compound	symmetry	system	method	remark	result
KAlSbH	R3m, no. 160	(0001)-plane biaxial strain: +1%	DFT (PBEsol)	-	lowest zone-centre optic mode frequency (negative when imaginary) 82.89 cm⁻¹; mean high-frequency relative permittivity 7.139; zero-frequency electronic refractive index (directional average) 2.672; birefringence n$_{∥}$ − n$_{⊥}$ relative to the optic axis -0.733
Sc4ZrC4	I4/m	-	SevenNet-0 (machine-learned potential)	-	C44 56.42 GPa; ν (Hill average) 0.287; speed of sound (longitudinal, polycrystalline) 7.506 km s⁻¹; transverse wave speed c$_{T}$ in a polycrystalline solid 4.100 km s⁻¹; Debye temperature from elastic constants 557.8 K
BaCaAg2As2	P-3m1	+1% biaxial strain in the (11-20) plane	BEEF-vdW	-	total energy per atom referenced to zero strain 1.213 meV/atom; average in-plane stress (tensile positive) 0.780 GPa
TiWPt$_{6}$ intermetallic	P$\bar{6}$m2, no. 187	-	DFT (PBEsol)	-	C33 459.6 GPa; C44 78.86 GPa; ν (Hill average) 0.331; speed of sound (longitudinal, polycrystalline) 4.731 km s⁻¹; transverse wave speed c$_{T}$ in a polycrystalline solid 2.378 km s⁻¹; Debye temperature from elastic constants 322.2 K
HfScZn$_{2}$ intermetallic	Fm$\bar{3}$m, no. 225	-	vdW-DF3-opt1	without LO-TO splitting	maximum zone-center phonon frequency (no LO-TO splitting) 228 cm⁻¹
Ca$_{2}$AgGa intermetallic	Fm$\bar{3}$m, no. 225	-	DFT (r2SCAN)	-	D(E) averaged from about 0.2 eV below to about 0.2 eV above E$_{F}$ 0.610 states/eV per atom; Fermi velocity averaged over the Fermi surface 6.575 10⁵ m/s; Drude ħω_p (rms average over x, y and z) 5.515 eV; ρ$_{0λ}$ averaged over transport directions 11.65 10⁻¹⁶ Ω m²
CdTlAsSe	R3m, no. 160	-	hybrid DFT (HSE06)	-	theoretical energy band gap 0.0 eV
MgCdZn2Se4	P-42m	-	r²SCAN+D4	-	mean high-frequency relative permittivity 5.809; zero-frequency electronic refractive index (directional average) 2.410